Simulation summary

## zinc-blende GaAs in F-43m, Be on Ga's site next to O on As's site, charge 0, C3v symmetry
RPBE at r2SCAN's lattice results
⟨d(O–Ga)⟩ (defect O, 3 neighbors, 64-site cell, 1 k-point): 2.031 Å
⟨d(Be–As)⟩ (defect Be, 3 neighbors, 64-site cell, 1 k-point): 2.194 Å